Compound; Space group; Method; Softest optical mode frequency at q = 0 (negative if unstable) [1/cm]
AlBSb₂; P4̄m2, No. 115; PBEsol; 73.52
Be2Pb3S3Se2; R-3m; r2SCAN; -219.0